compound & case & method & mean in-plane stiffness (2D Young's modulus) [N/m] \\
\hline
gallium monoselenide (GaSe) & two-dimensional (2D) nanosheet & PET-OMAD-S (machine-learned potential) & 65.31 \\